Simulation summary

r²SCAN gives H1 O8 Se2 Tl3 [Cm, monoclinic] a 4p-projected electron count per Se site in the occupied bands of 1.5, an occupied Se 4p band center relative to the valence band maximum of -5.50 eV, a 2p-projected electron count per O site in the occupied bands of 4.8 and an occupied O 2p band center relative to the valence band maximum of -2.54 eV.

r²SCAN predicts that Fe5 Si3 [Pbam, orthorhombic] has a 3d-projected electron count per Fe site in the occupied bands of 6.9, a band center ε_3d − EF of occupied Fe states of -2.74 eV, a 3p-projected electron count per Si site in the occupied bands of 3.0 and a band center ε_3p − EF of occupied Si states of -4.97 eV.

r²SCAN predicts that Ir1 Sn1 Zr6 [Pm-3, cubic] has a 5p-projected electron count per Sn site in the occupied bands of 3.0 and a band center ε_5p − EF of occupied Sn states of -2.91 eV.

r²SCAN gives La2 Pd1 Sn2 [C2/m, monoclinic] a 5d-projected electron count per La site in the occupied bands of 2.0, a band center ε_5d − EF of occupied La states of -2.13 eV, a 4f-projected electron count per La site in the occupied bands of 0.2, a band center ε_4f − EF of occupied La states of -1.54 eV, a 4d-projected electron count per Pd site in the occupied bands of 9.3 and a band center ε_4d − EF of occupied Pd states of -3.16 eV.

r²SCAN+rVV10 gives C2 Hg2 I4 S3 [P2_1/c, monoclinic] a 5d-projected electron count per Hg site in the occupied bands of 10, an occupied Hg 5d band center relative to the valence band maximum of -6.16 eV, a 2p-projected electron count per C site in the occupied bands of 3.1, a 3p-projected electron count per S site in the occupied bands of 3.9, a 5p-projected electron count per I site in the occupied bands of 5.4 and an occupied I 5p band center relative to the valence band maximum of -1.40 eV.

r²SCAN+rVV10 gives C12H8N4O [Fdd2, orthorhombic] a 2p-projected electron count per C site in the occupied bands of 2.8, an occupied C 2p band center relative to the valence band maximum of -4.55 eV, a 1s-projected electron count per H site in the occupied bands of 0.7, an occupied H 1s band center relative to the valence band maximum of -5.30 eV, a 2p-projected electron count per O site in the occupied bands of 3.8 and an occupied O 2p band center relative to the valence band maximum of -5.37 eV.

r²SCAN gives In1 N1 Zr3 [Cmcm, orthorhombic] a 4d-projected electron count per Zr site in the occupied bands of 2.8, a band center ε_4d − EF of occupied Zr states of -2.04 eV, a 5s-projected electron count per In site in the occupied bands of 1.1, a band center ε_5s − EF of occupied In states of -6.07 eV, a 5p-projected electron count per In site in the occupied bands of 2.5 and a band center ε_5p − EF of occupied In states of -2.13 eV.

r²SCAN predicts that Ba3 Bi2 O9 Ru1 [P-1, triclinic] has a 4d-projected electron count per Ru site in the occupied bands of 5.6, an occupied Ru 4d band center relative to the valence band maximum of -4.25 eV, a 2p-projected electron count per O site in the occupied bands of 5.1 and an occupied O 2p band center relative to the valence band maximum of -2.88 eV.

r²SCAN gives Ba2 Cu1 Pd6 Si1 [C2/m, monoclinic] a 5p-projected electron count per Ba site in the occupied bands of 6.0, a band center ε_5p − EF of occupied Ba states of -13.27 eV, a 4d-projected electron count per Pd site in the occupied bands of 9.5, a band center ε_4d − EF of occupied Pd states of -2.70 eV, a 3d-projected electron count per Cu site in the occupied bands of 9.8 and a band center ε_3d − EF of occupied Cu states of -2.35 eV.

r²SCAN predicts that Cu1 Mn1 Rh1 Se4 [Imma, orthorhombic] has a 3d-projected electron count per Cu site in the occupied bands of 9.7, a band center ε_3d − EF of occupied Cu states of -2.48 eV, a 3d-projected electron count per Mn site in the occupied bands of 5.3, a band center ε_3d − EF of occupied Mn states of -3.55 eV, a 4d-projected electron count per Rh site in the occupied bands of 8.0 and a band center ε_4d − EF of occupied Rh states of -2.67 eV.

r²SCAN+rVV10 gives SbP2 [C2/m] a 5s-projected electron count per Sb site in the occupied bands of 1.8, a band center ε_5s − EF of occupied Sb states of -9.26 eV, a 5p-projected electron count per Sb site in the occupied bands of 3.0, a band center ε_5p − EF of occupied Sb states of -3.88 eV, a 3p-projected electron count per P site in the occupied bands of 3.4 and a band center ε_3p − EF of occupied P states of -4.40 eV.

r²SCAN gives Mo2Ni3Ge [P63/mmc] a 4p-projected electron count per Ge site in the occupied bands of 3.1 and a band center ε_4p − EF of occupied Ge states of -4.62 eV.

r²SCAN+rVV10 predicts that Hf1 In1 Te2 [R3m, rhombohedral] has a 5s-projected electron count per In site in the occupied bands of 1.8, a band center ε_5s − EF of occupied In states of -4.35 eV, a 5p-projected electron count per In site in the occupied bands of 1.3, a 5d-projected electron count per Hf site in the occupied bands of 3.0, a 5s-projected electron count per Te site in the occupied bands of 1.7 and a band center ε_5s − EF of occupied Te states of -11.98 eV.

r²SCAN predicts that BiCuHfS4 [Imma] has a 3p-projected electron count per S site in the occupied bands of 4.7 and an occupied S 3p band center relative to the valence band maximum of -3.32 eV.

r²SCAN gives F4 Mo1 O3 Pb2 [Cc, monoclinic] a 2p-projected electron count per O site in the occupied bands of 4.7, an occupied O 2p band center relative to the valence band maximum of -2.13 eV, a 2p-projected electron count per F site in the occupied bands of 5.6 and an occupied F 2p band center relative to the valence band maximum of -2.31 eV.

r²SCAN predicts that Hf1 Na2 Se3 [C2/m, monoclinic] has a 5d-projected electron count per Hf site in the occupied bands of 2.6, a 4p-projected electron count per Se site in the occupied bands of 4.9 and an occupied Se 4p band center relative to the valence band maximum of -1.94 eV.